First-principles data

Within r2SCAN+rVV10//rev-vdW-DF2, the reaction CHCHCHCHC* → CCHCHCHC* + H* on Al/Cu-terminated θ-CuAl2(101) (remark: not checked against measurements) is found to have a ΔE_rxn (species adsorbed separately) of 0.19 eV.
Within PBEsol ΔSCF on r2SCAN+rVV10 geometries, a surface Si atom (bonded to 2 Si and 4 Ti, and to Si of the adsorbate; 0.1 Å above the adsorbate-free surface's top heavy atom) beside intact adsorbed Si(OEt)4 on bare C54-TiSi2(001) (coverage 0.64 per nm²) (remark: its lab check passed, but had no case like this; the thin slab distorts; the surface is metastable, as it has a lower form) is found to have a Si 2p3/2 binding energy (referenced to the Fermi level, calibrated to one measured line) of 99.26 eV and a silicon 2p3/2 core-electron binding energy shift (ΔCEBE) from the same level in the substrate of 0.10 eV.
The reaction Hf-O + HCl → Hf-Cl + H-O of one molecule with one Hf-O bond in Hf2Si2O5N2 glass (in the final state after cleaving one typical 1.97 Å bond of a 132° Hf–O–Hf bridge, attacked Hf center with 4 O and 2 N ligands, leaving O linked to 2 Hf) was studied in r2SCAN+rVV10 (remark: a learned potential made the glass; other bonds change too; the molecule falls apart with no barrier; the attacked bond doesn't fully break), where its distance of the departing oxygen atom from the attacked hafnium atom equals 2.17 Å, its Hf···Cl separation of the attacked centre and the guest molecule's Cl equals 2.74 Å, its distance between the attacking molecule's chlorine and the transferring hydrogen equals 3.17 Å and its O(leaving)–H(transferred) distance equals 1.00 Å.
Within PBE0-D3(BJ)/SMD//B3LYP-D4, the aqueous cleavage of the Si-P bond of SiH2(OH)-PH2 (a cluster model of phosphorus-doped silicon) by HF with H3O⁺ (associative mechanism, 3 additional explicit waters, preformed etchant complex at 1 mol/L) (remark: this method missed its lab check; the change with temperature is unreliable) is found to have a log₁₀(k_TST/s⁻¹) per bond (80 °C, [preassociated etchant] = 1 M) of 3.8.
a Ga vacancy with added 3 H near the interface of Al2O3 on GaN(0001) (3.4 Å into the GaN from interface 1, the Ga face, (0001), of GaN against Al2O3) was studied in HSE06 (remark: one site in one model; includes a wider rearrangement of the stack; not checked against measurements), where its binding energy (positive if bound) relative to 3 separate atoms of interstitial H 5.1 Å into the GaN (Fermi level at the CBM of GaN) equals 8.18 eV.
Within r2SCAN+rVV10, BCl3 adsorbed on OH-terminated Si(111), with one OH on each top Si atom (0.87 intact molecules per nm²) (remark: an idealized termination; a bond of the surface opens; some Bader basins are ill defined) is found to have a sum of the net atomic Bader charges over the adsorbate of 0.07 e.
An O atom (bonded to 3 Ga; 3.18 Å from the defect) at interstitial H (charge -1; as a hydroxyl; nearest metals Ga at 2.5 Å, Ga at 2.6 Å, In at 2.8 Å, Ga at 2.8 Å and Ga at 3.6 Å) in amorphous In-Ga-Zn oxide (In:Ga:Zn = 1:4:1) was studied in r²SCAN (remark: not checked against measurements; a learned potential made the glass; metals trap two of the electrons, and in HSE06 such forms are almost never as stable as charge +1; without the cell's charged background, about 0.2 eV higher per unit of positive charge; with the core hole its sign may differ), where its initial-state ΔBE(O 1s) vs. the O mean in the defect-free film equals -0.24 eV and its change in the atom's initial-state O 1s binding energy on introducing the defect equals -0.07 eV.
Within r2SCAN molecular dynamics, the recoil ejection of HfS from the surface of monoclinic HfO2 (-111) surface, originally unterminated, in which S replaces O at 6.9 per square nanometre (kick along the outward normal to the group HfS as a whole with ligands that it shared with its neighbours, which has 4 Hf-S and 1 S-Hf bonds to the surface and whose Hf lies 1.21 Å below the highest atom, 1.31 nm² cell at 0 K, one trajectory after a recoil of 16.34 eV, the departing fragment being the kicked atoms with any ligands that hung on them, less any that have broken away) is found to have a retarding force on the leaving fragment at 120.43 fs of 4.14 eV/Å, a retarding force on the leaving fragment at 147.43 fs of 1.95 eV/Å, a retarding force on the leaving fragment at 183.43 fs of 1.84 eV/Å, a retarding force on the leaving fragment at 234.12 fs of 0.37 eV/Å, a retarding force on the leaving fragment at 297.11 fs of 0.69 eV/Å and a retarding force on the leaving fragment at 360.11 fs of -0.21 eV/Å.
An Y atom occupying a Co lattice site (Y_Co) in cubic cobalt disilicide (Fm-3m) was studied in optB86b-vdW on r2SCAN geometries (remark: not checked against measurements), where its defect formation energy of dissolved Y, chemical potentials fixed by bulk Y and bulk Co equals 3.83 eV.
a perfect crystal of fcc Cu (stretched perpendicular to the (771) plane at 0 K, zero lateral and shear strain, smallest unit cell, which cannot slip, positive values tensile) was studied in RPBE, where its tensile stress at 0% strain equals 0.0 GPa, its tensile stress at 3% strain equals 4.7 GPa, its tensile stress at 6% strain equals 8.5 GPa, its tensile stress at 9% strain equals 11.4 GPa, its tensile stress at 12% strain equals 13.2 GPa and its tensile stress at 15% strain equals 14.4 GPa.
Within r2SCAN+rVV10, the band of the rock of CH3 bonded to N (the highest in wavenumber of 3 such; one mode per cell) at the reacting site after the step SiMe3* → SiMe2* + Me* (earlier: SiMe3(NMe2) dissociates at its bond to NMe2) on clean (111) surface of iridium (slab model with a cell area of 1.0 nm²) (remark: the product may have lower forms) is found to have a contribution of the assigned motion to the band of 67 %.
The Al–Si complex (Al_C–Si_C) in diamond (carbon) (charge +1, atom: Al with 9 C at 1.78 to 2.17 Å and 1 Si at 2.22 Å, part of the defect) was studied in HSE06 ΔSCF on r2SCAN geometries (remark: such values missed their lab check, which had only other elements; one k-point can split like atoms by about 0.3 eV), where its ΔEB(Al 2p) relative to Al_C (q = -1) equals 5.38 eV.